Simulation summary

| crystal | symmetry | case | functional | remark | result |
|---|---|---|---|---|---|
| rutile GeO2 | P42/mnm | Al on Ge's site next to a vacancy of O, charge 0, spin 1/2, about C2v symmetry, nucleus: Al with 5 O at 1.77 to 1.86 Å, part of the defect, 3.72 Å from the atom with the most spin | DD-PBE0 on HSE06 geometries | this charge is never the stable one; the isotropic part lacks core polarization | isotropic ²⁷Al hyperfine coupling a 3.16 MHz; axial ²⁷Al hyperfine coupling b (A∥ = a + 2b) 1.27 MHz |
| α-cristobalite SiO2(101) surface with 4.9 single silanols/nm² | - | etch step (*O)SiF(CH3)2 + HF(g) → *OH + SiF2(CH3)2(g) (HF breaking the last Si-O back bond), 1.63 nm² slab model | transition-state theory on r2SCAN+rVV10 | this method missed its lab check on barriers | log10 of the rate of crossing the barrier in s⁻¹ (from the gas at 1 Torr, per free site, 250 °C) -2.3; log10 of the rate of crossing the barrier in s⁻¹ (from the gas at 1 Torr, per free site, 600 °C) -0.2; log10 of the rate constant of crossing the barrier in s⁻¹ (from the adsorbed state, 25 °C) -6.8; log10 of the rate constant of crossing the barrier in s⁻¹ (from the adsorbed state, 250 °C) 1.7; log10 of the rate constant of crossing the barrier in s⁻¹ (from the adsorbed state, 600 °C) 6.3 |
| wurtzite aluminum nitride | P6_3mc, hexagonal | Na_Al, spin state with total moment 3 μB for defect charge +1 and 2 μB for defect charge 0 | HSE06 | the spin is unsure | transition level above valence band (+1/0) 0.90 eV; transition level below conduction band (+1/0) 4.69 eV |
| pristine cobalt (0001) substrate | - | surface Co atom (bonded to 9 Co, and to O of the adsorbate; 0.1 Å above the adsorbate-free surface's top heavy atom; one of 2 alike) beside intact adsorbed tBuCOOH, adsorbed at an areal density of 1.19/nm² | r2SCAN+rVV10 | - | shortest bond length Co-Co 2.44 Å; longest bond length Co-Co 2.54 Å; bond length Co-O (to the adsorbate) 2.17 Å |
| near-interfacial oxygen vacancy in the GeO2/Ge(001) system | - | 2.1 Å into the amorphous GeO2 from interface 1, total charge +1, reaction: Ge-H-Ge → Ge-Ge + H on a nearby anion | r2SCAN + transition-state theory with a kT/h prefactor | one path at one site in one model; not checked against measurements | log10 of the zero-point-corrected forward rate per second (at 125 °C) -2.8; log10 of the zero-point-corrected forward rate per second (at 400 °C) 3.8 |
| O vacancy with 2 added H atoms near the amorphous Al2O3/amorphous SiO2 interface | - | in the amorphous SiO2, 1.7 Å away from interface 1 | TASK | one site in one model; shallow levels aren't counted; the passivant doesn't stay bonded at the defect; includes a wider rearrangement of the stack | stable charge with the Fermi level at the VBM of amorphous Al2O3 4 e; stable charge with the Fermi level at the CBM of amorphous Al2O3 0.00 e |
| Ru(0001) surface with a 1/4 ML p(2×2) oxygen adlayer in hcp hollow sites | - | Al atom (bonded to C and 2 Cl, and to O of the surface) of intact adsorbed AlMeCl2, adsorbed at an areal density of 0.99/nm² | RPBE ΔSCF on r2SCAN+rVV10 geometries | its lab check passed, but had no case like this; its calibration, in a metal, may not carry over | core-level Al 2p3/2 binding energy (from the Fermi level, calibrated to one measured line) 74.15 eV |
| 3C-silicon carbide | F-43m, cubic | B_C-B_Si pair, 3C polytype, charge -1, spin 1/2, about C3v symmetry, nucleus: C with 4 Si at 1.88 to 1.92 Å, 3.15 Å from the atom with the most spin, mean of 3 alike | r2SCAN on HSE06 geometries | in a test radical the isotropic part was over 25% off the all-electron value | isotropic ¹³C hyperfine coupling a 14.0 MHz; axial ¹³C hyperfine coupling b (A∥ = a + 2b) 3.31 MHz |